First-principles data

According to HSE06+D3(BJ), an O dangling bond (backed by two Hf) with F in place of the O near the interface of amorphous HfO2 on monolayer MoS2 (a-HfO2 side of interface 2, d = 1.4 Å) (remark: one site in one model; not checked against measurements) has a passivation reaction energy (negative if exothermic) exchanging atoms with F2 molecules and O2 molecules (Fermi level at mid-gap of monolayer MoS2) of -2.88 eV.